Calculated properties

When bis(ethylcyclopentadienyl)ruthenium adsorbed on a full inhibitor layer of trimethoxy(propyl)silane (bound by Si(nPr)(OMe)3 + H* → SiC5H13O2* + CH4O; 2.8 per nm²) on amorphous SiO2 with 4.1 OH per nm² (1.45 nm² cell) is calculated with transition-state theory on HSE06-D3(BJ)//r²SCAN+rVV10 (remark: not checked against measurements; one patch of a glass that a learned potential made; the slab has a lower form; with estimated vibrations), the Arrhenius desorption activation energy of the intact molecule at 250 °C is 0.54 eV, the log10(k_des/s⁻¹) for molecular desorption at 150 °C is 11.8 and the log10(k_des/s⁻¹) for molecular desorption at 250 °C is 13.0.

We ran transition-state theory on HSE06-D3(BJ)//r²SCAN+rVV10 on butanal adsorbed on a-Si3N4 slab terminated by NH2 (4.3 nm⁻²) and NH (4.3 nm⁻²) (in-plane cell area 1.16 nm²) (remark: not checked against measurements; one patch of a glass that a learned potential made; the slab has a lower form) and found that its Arrhenius desorption activation energy of the intact molecule at 250 °C is 0.62 eV, its log10(k_des/s⁻¹) for molecular desorption at 150 °C is 9.5, its log10(k_des/s⁻¹) for molecular desorption at 250 °C is 11.0, its log10(k_des/s⁻¹) for molecular desorption at 350 °C is 11.9 and its log10(k_des/s⁻¹) for molecular desorption at 450 °C is 12.6.